Calculated properties

O in place of one Si atom 3.0 Å below the Co/Si-terminated CoSi(100) surface (O relaxes off the site) was studied in BEEF-vdW on rescaled rev-vdW-DF2 geometries (remark: the same calculation in rev-vdW-DF2 missed its lab check on pure metals), where its segregation energy relative to the equivalent site 4.4 Å below the surface (negative if this site is favored) equals -0.46 eV.

Within PBEsol ΔSCF on r²SCAN+rVV10 geometries, a Cl atom (bonded to Si) of intact adsorbed Si(nPr)Cl3 on a-Al<sub>2</sub>O<sub>3</sub> with OH coverage of 7.2 nm⁻² (θ = 0.90 nm⁻²) (remark: not checked against measurements; one small patch, and a learned potential made the glass; the surface is metastable, as it has a lower form; at best metastable, as a reacted form is lower; a bond of the surface opens) is found to have a core-level Cl 2p3/2 binding-energy shift (relative to Cl bonded to Si in gaseous Si(nPr)Cl3) of -1.32 eV.